DFT results

## NiRuLaAs2 in P4/nmm, (100) facet, t_film = 8.5 Å
GGA-PBEsol results
N(E) within ~0.2 eV of E_F: 0.814 states/eV per atom

## TaNb4Si3 in I4/mcm, (100) surface, 10.0 Å film
HSEsol results
N(E) within ~0.2 eV of E_F: 0.561 states/eV per atom

## Sn4CuCo2 in R-3m, (10-11) facet, t_film = 7.0 Å
r²SCAN results
N(E) within ~0.2 eV of E_F: 0.693 states/eV per atom

## InAu2Sr in P63/mmc
GGA-PBEsol results
N(E) within ~0.2 eV of E_F: 0.460 states/eV per atom

## CuPd in R-3m
HISS results
N(E) within ~0.2 eV of E_F: 0.289 states/eV per atom
avg. Fermi velocity v_F: 9.124 10⁵ m/s

## Co4NiCu2 in R3m, (11-20) surface, 3.7 Å film
r²SCAN results
N(E) within ~0.2 eV of E_F: 0.613 states/eV per atom
largest single-site spin moment (m_max): 2.133 μ_B

## Mo3W2Nb in Cmmm, (100) facet, t_film = 9.0 Å
HSE06 results
N(E) within ~0.2 eV of E_F: 0.533 states/eV per atom

## TaNbWMo in P4mm, (110) surface, 9.0 Å film
r²SCAN results
N(E) within ~0.2 eV of E_F: 0.850 states/eV per atom

## Mg2AuSn in P4/mmm
LDA results
remark: doubtful
N(E) within ~0.2 eV of E_F: 0.314 states/eV per atom

## ordered In0.25Ga0.75 in I4/mmm, (100) facet, t_film = 10.2 Å
v2-sregTM results
remark: doubtful
N(E) within ~0.2 eV of E_F: 0.418 states/eV per atom

## Cu5Pd4 in Immm, (001) facet, t_film = 10.6 Å
r2SCAN+SOC results
N(E) within ~0.2 eV of E_F: 0.522 states/eV per atom

## AuAg2SiSe4 in I-42m, (100) surface, 14.4 Å film
HSE06 results
N(E) within ~0.2 eV of E_F: 0.282 states/eV per atom

## Sn2Si7C in R3m
r²SCAN results
N(E) within ~0.2 eV of E_F: 0.097 states/eV per atom

## AuNiLa2Mg4 in Amm2, (010) facet, t_film = 11.0 Å
HSE06 results
N(E) within ~0.2 eV of E_F: 0.554 states/eV per atom

## Ni3Rh2 in R-3m, (0001) facet, t_film = 10.3 Å
LDA (VWN) results
N(E) within ~0.2 eV of E_F: 1.923 states/eV per atom
spin polarisation in the vicinity of the Fermi level: -32.90 %
largest single-site spin moment (m_max): 0.803 μ_B

## GaPt3Fe in C2/c, (001) facet, t_film = 8.7 Å
HSE06 results
N(E) within ~0.2 eV of E_F: 0.360 states/eV per atom
spin polarisation in the vicinity of the Fermi level: -8.16 %
largest single-site spin moment (m_max): 3.742 μ_B

## Sn2Ir2Mg, (10-10) film, thickness: approx. 12 Å, indexing: ordered cell
GGA-PBEsol results
N(E) within ~0.2 eV of E_F: 0.483 states/eV per atom

## AlWTaTi in P4mm, (110) facet, t_film = 4.6 Å
LDA results
N(E) within ~0.2 eV of E_F: 1.257 states/eV per atom

## AgNiPt4 in P4/mmm
HISS results
N(E) within ~0.2 eV of E_F: 0.366 states/eV per atom
spin polarisation in the vicinity of the Fermi level: -16.26 %
largest single-site spin moment (m_max): 1.393 μ_B

## Ti3Ru in Cmcm, (010) surface, 13.3 Å film
GGA-PBEsol results
N(E) within ~0.2 eV of E_F: 1.101 states/eV per atom

## Fe3Co4Ge2 in P-3m1
GGA-PBEsol results
N(E) within ~0.2 eV of E_F: 0.619 states/eV per atom
spin polarisation in the vicinity of the Fermi level: -33.17 %
VRH shear modulus G: 86.61 GPa
Young's modulus (Voigt–Reuss–Hill average): 229.1 GPa
elastic stiffness coefficient c11: 371.9 GPa
elastic stiffness coefficient c12: 157.6 GPa

## Bi6AuPd3Sb2 in R-3, (0001) facet, t_film = 4.0 Å
GGA-PBEsol results
remark: doubtful: the cells may differ in a second way, such as a distortion that only some of them made, so their differences needn't come from the stated change
N(E) within ~0.2 eV of E_F: 0.465 states/eV per atom

## AlY3 in Pm-3m
GGA-PBEsol results
N(E) within ~0.2 eV of E_F: 1.193 states/eV per atom
avg. Fermi velocity v_F: 3.031 10⁵ m/s

## ZrNbN in P4/nmm
vdW-DF3-opt1 results
N(E) within ~0.2 eV of E_F: 0.478 states/eV per atom